First-principles data

DFT (PBEsol) run on ordered InP₀.₅As₀.₅ in R3m finished: cell volume per atom = 26.8 Å^3/atom
DFT (PBEsol) run on ZnSiN₂ in R3m (remark: without LO-TO splitting) finished: top zone-centre optical mode = 1000 cm^-1
rev-vdW-DF2 run on GeBi2Te4 in R3m, sheet, 1 layer (remark: doubtful) finished: VBM depth below vacuum = 5.49 eV
PET-OMat-S (machine-learned potential) run on Sc₃B₅As₄P₄ in Pm finished: formation energy = -0.31 eV atom⁻¹
PET-OMat-S (machine-learned potential) run on NiAs-type AuSn, neutral Au vacancy (VAu), Sn-rich environment, 32 atoms per supercell finished: formation enthalpy = 0.36 eV
PBE+D3 run on ordered Sn₀.₇₅Si₀.₂₅O₂ in P2 (remark: doubtful) finished: directionally averaged hole effective mass (harmonic mean) = 2.258 m0
optB88-vdW run on Bi₃Sb₃Se₄Te₅ in Cm, two-dimensional structure, number of layers: 1 (remark: doubtful: it includes the strain energy of another functional's geometry) finished: formation energy = -0.16 eV atom⁻¹
PET-OMat-S (machine-learned potential) run on ordered PbS₀.₅Se₀.₅ in R3̄m, neutral S antisite on the Se site (SSe), 28 atoms per supercell, pure elements as reference finished: formation enthalpy = 0.05 eV
DFT (r2SCAN) run on IrO₂ in P4₂/mnm, (110) surface, 9.6 Å thick finished: γ_surf = 1.80 J/m²
DFT (PBEsol) run on NiCu₂ in Fm3̄m, (110) surface, 11.4 Å thick finished: γ_surf = 1.49 J/m²
SCAN run on Rh₂CdPbGe₂ in Cm (remark: doubtful: it includes the strain energy of another functional's geometry) finished: formation energy = -0.15 eV atom⁻¹
DFT (PBE) run on SnCuO2 in Pm, neutral O vacancy (site 1 of 6), 24-atom cell, from the pure elements finished: formation enthalpy = 2.36 eV
DFT (PBEsol) run on L10 NiFe in P4/mmm, (110) surface, 8.7 Å thick finished: γ_surf = 2.74 J/m²
DFT (PBEsol) run on ordered GaSb₀.₇₅P₀.₂₅ in P4̄3m finished: density of electronic states g(E) within roughly 0.4 eV on either side of the Fermi level = 0.040 states/eV per atom, G_VRH = 34.18 GPa, VRH Young's modulus = 85.62 GPa, energy of mixing ΔE_mix (reference states: GaP and GaSb, both in space group F4̄3m) = 48.41 meV per atom, Poisson's ratio (Hill) = 0.253, empirically estimated Vickers hardness = 5.161 GPa
DFT (PBE) run on B2 AlRu in Pm-3m, Mn substituting for Ru, 1 in 16 (remark: doubtful) finished: density of electronic states g(E) within roughly 0.4 eV on either side of the Fermi level = 0.681 states/eV per atom, M_tot per cell = 3.086 Bohr magnetons, maximum site-projected spin moment = 2.978 Bohr magnetons
DFT (LDA) run on ordered ZnS₀.₇₅Se₀.₂₅ in P3m1, neutral Zn vacancy (VZn) (site 1 of 4), 32 atoms per supercell (remark: doubtful) finished: M_tot per cell = 0.146 Bohr magnetons, maximum site-projected spin moment = 0.024 Bohr magnetons
r2SCAN+rVV10 run on MoGeSi in I4mm, Sb substituting for Ge (SbGe), substitution level 1/9 (remark: doubtful: it includes the strain energy of another functional's geometry) finished: substitution energy E_sub = 1.34 eV
MEAM (force field) run on Fe₃Ni₂ in Immm (remark: doubtful: it relaxed to a cell whose proportions differ from the given one's by over 8%) finished: bulk modulus K = 173 GPa [observed: Fe0.60Ni0.40 (alloy, Fm-3m): bulk modulus 129 GPa (paramagnetic-state modulus)]
DFT (PBE) run on zincblende AlAs in F4̄3m, neutral As vacancy (VAs), Al-rich environment, 32 atoms per supercell finished: formation enthalpy = 3.22 eV
DFT (PBE) run on SiGe7 in Pmm2, neutral Ge vacancy (site 2 of 5), 32-atom cell (remark: doubtful) finished: M_tot per cell = 0.231 Bohr magnetons, maximum site-projected spin moment = 0.010 Bohr magnetons
DFT (PBE) run on TiTaAlC in P3̄m1, Ga substituting for Al (GaAl), substitution level 1/8 finished: length of lattice vector a = 3.081 Å, cell parameter along the c axis = 13.83 Å, doped-site bond distance d_avg, averaged over the 12 nearest neighbours = 2.974 Å, volume change per atom = -0.117 %
DFT (PBE) run on Mo3WS8, sheet finished: E_vac − E_CBM = 4.10 eV
DFT (PBE) run on In₂MoO₆ in P4₂/mnm, (001) surface, 4.8 Å thick finished: γ_surf = 1.30 J/m²
DFT (r2SCAN) run on nickeline (NiAs) in P6₃/mmc, (112̄0) surface, 3.6 Å thick finished: work function φ = 4.78 eV